DFT-PBE predicts that cubic AlRu$_{3}$ (No. 225) has a magnetic moment per atom of 0.36 μB/atom. In the lab, unstrained PbSe (Fm-3m) shows a hole mass of 0.34 m_e (weighted average). SCAN predicts that rock-salt PbSe (No. 225) (+4.5% uniaxial strain parallel to [001]) has a direction-averaged hole mass m$_{h}$ (harmonic mean) of 0.136 m_0, a strain-induced change in total energy of 19.86 meV atom⁻¹ and a stress along the uniaxial loading direction (positive for tension) of 4.430 GPa.